Simulation summary

a-In–Ga–Zn–O with cation ratio In:Ga:Zn = 3:1:1, In atom (neighbours O at 2.09, 2.12, 2.14 and 2.21 Å; H at 1.75 Å; nearest metal Ga at 3.11 Å; 1.75 Å from the defect) at an O vacancy with one H 2.2 Å away (charge -1; as H on metal; the missing O was bonded to 4 In; the metals nearest to the vacant site are In at 1.8 Å, In at 2.0 Å, In at 2.4 Å, In at 2.6 Å and In at 3.7 Å) by HSE06 ΔSCF on r2SCAN geometries (remark: not checked against measurements; a learned potential made the glass; it may ionize in a larger cell; metals trap two of the electrons, and in HSE06 such forms are almost never as stable as charge +1; without the cell's charged background, about 0.2 eV higher per unit of positive charge) => In 3d binding energy relative to the average for indium in the defect-free film -0.16 eV
amorphous GaZnO_x (Ga/Zn = 1/5), O atom (neighbours Zn at 1.95 Å (which has 4 O), Zn at 1.96 Å (4 O), Zn at 2.01 Å (4 O), Zn at 2.07 Å (4 O)), defect-free, quenched sample 6, 1 eV broadening, energy scale calibrated to ZnO's measured peak by r2SCAN with half a core hole (remark: such values missed their lab check; a learned potential made the glass) => oxygen K-edge photoabsorption onset (defined by σ reaching 0.25 Mb) 531.82 eV, spectral centroid Ec of the oxygen K-edge absorption in the range 528 to 548 eV 538.84 eV, E_peak (O K-edge XAS, peak 1 of 2) 534.1 eV, O K-edge NEXAFS peak energy (2nd peak out of 2) 537.7 eV
gaseous TiCl3(hfac), name: trichloro(hexafluoroacetylacetonato)titanium by G0W0@ωB97X-D3(BJ)//ωB97X-D3(BJ) (remark: not checked against measurements) => BE of occupied level 25 (levels counted from the highest, degeneracies grouped) 24.6 eV, BE of occupied level 26 (levels counted from the highest, degeneracies grouped) 24.9 eV, BE of occupied level 27 (levels counted from the highest, degeneracies grouped) 25.4 eV, BE of occupied level 28 (levels counted from the highest, degeneracies grouped) 26.6 eV, BE of occupied level 29 (levels counted from the highest, degeneracies grouped) 33.8 eV, BE of occupied level 30 (levels counted from the highest, degeneracies grouped) 38.9 eV
amorphous In-Ga oxide (In:Ga = 2:1), O atom (of a hydroxyl; neighbours In at 2.18 Å (which has 6 O), Ga at 2.24 Å (6 O), In at 2.25 Å (6 O); H at 0.979 Å; 0.98 Å from the defect) at interstitial H (charge +1; as a hydroxyl; nearest metals Ga at 2.6 Å, In at 2.7 Å, In at 2.8 Å, In at 2.8 Å and Ga at 3.1 Å) by r²SCAN (remark: such values missed their lab check; a learned potential made the glass) => ¹⁷O NMR quadrupolar coupling parameter C_Q -5.86 MHz, quadrupole asymmetry parameter η 0.66
CoSi2(111) without adsorbates, its outer trilayer consisting of one Co plane between two Si planes, Ru atom (bonded to 4 O, and to Co of the surface) of intact adsorbed RuO4, coverage 0.91 per nm² by RPBE ΔSCF on r2SCAN+rVV10 geometries (remark: not checked against measurements; partly dissociated, with a bond stretched by over 18%; may be in another magnetic state; at best metastable, as a reacted form is lower; a bond of the surface opens; less sure for a transition metal in a compound) => EB(Ru 3d5/2) + Φ(adsorbate-free surface) − EB(Ru 3d5/2 of Ru bonded to 4 O in gas-phase RuO4) -9.81 eV
beta-trisilicon tetranitride, pair made of B substituting for Si and Al substituting for Si (BSi–AlSi), charge -1, spin 1/2, about Cs symmetry, nucleus: N with 1 B at 1.59 Å and 2 Si at 1.73 Å, 2.58 Å from the atom with the most spin, mean of 2 alike by HSE => net p-electron spin within the atom's projector augmented-wave sphere 0.021 electrons
tetragonal germanium(IV) oxide, pair made of N substituting for O and Al substituting for Ge (NO–AlGe), charge +1, spin 1/2, about C1 symmetry, nucleus: O with 1 N at 1.42 Å, 1 Al at 1.97 Å and 1 Ge at 2.03 Å, 1.42 Å from the atom with the most spin by HSE (remark: this charge is never the stable one) => smallest-magnitude principal value of the ¹⁷O hyperfine tensor 3.18 MHz, ¹⁷O principal hyperfine coupling constant (middle by magnitude) 7.79 MHz, ¹⁷O principal hyperfine coupling constant (largest in magnitude) -38.6 MHz, core contribution to the ¹⁷O Fermi contact term 8.50 MHz
amorphous InZnO_x (In/Zn = 2/1), In atom (with a share of the trapped electrons; neighbours O at 2.11, 2.13 and 2.25 Å; nearest metal In at 2.80 Å; 1.73 Å from the defect) at an O vacancy (charge 0; the missing O was bonded to 3 In; nearest metals In at 1.7 Å, In at 2.3 Å, In at 2.5 Å, In at 3.0 Å and In at 3.2 Å) by LAK ΔSCF on r2SCAN geometries (remark: not checked against measurements; a learned potential made the glass; the structure isn't a minimum in HSE06) => In 3d binding energy relative to the average for indium in the defect-free film -0.02 eV
p(2×2) asymmetric-dimer model of clean Si(100), one impact of a neutral 75 eV Ar atom, incident along the normal, on a line that passes 1.79 Å from Si at the top and 0.84 Å from Si 1.4 Å below the top, slab at 0 K, depths below the host's highest atom, negative above it by r2SCAN molecular dynamics (remark: the slab is thin for this impact; one trajectory, not a mean) => instantaneous penetration depth of the projectile at 21.9 fs 0.56 angstrom, instantaneous penetration depth of the projectile at 22.8 fs 0.68 angstrom, instantaneous penetration depth of the projectile at 67.4 fs 2.77 angstrom, instantaneous penetration depth of the projectile at 218.9 fs 4.96 angstrom, instantaneous penetration depth of the projectile at 389.9 fs 1.43 angstrom, instantaneous penetration depth of the projectile at 503.9 fs -2.27 angstrom
5-atom Sn cluster on the Ag(111) surface, unreacted with the surface by RPBE (remark: the same calculation in r2SCAN+rVV10 missed its lab check) => heaped or upright minus flat-lying energy difference 0.51 eV
transition state for gas-phase ligand exchange between NiCl2 and SiH2Cl2 to give NiHCl and SiHCl3, triplet path, step 1 of 2 by ωB97X-V => r(Ni–Cl) of the scissile bond 2.34 angstrom, bond order (Mayer) of the Ni–Cl bond broken on going from reactants to products 0.51, r(Si–H) of the scissile bond 1.62 angstrom, bond order (Mayer) of the Si–H bond broken on going from reactants to products 0.55, d(Ni–H) for the bond formed by the reaction 1.67 angstrom, Mayer bond order (MBO) of the Ni–H bond created during the reaction 0.40
w-aluminium nitride, Mo substituting for Al (MoAl), net spin 4 μB at charge -1 and 5 μB at charge -2 by HSE => (-2/-1) double acceptor level above the valence band 5.07 eV, (-2/-1) double acceptor level below the conduction band 0.52 eV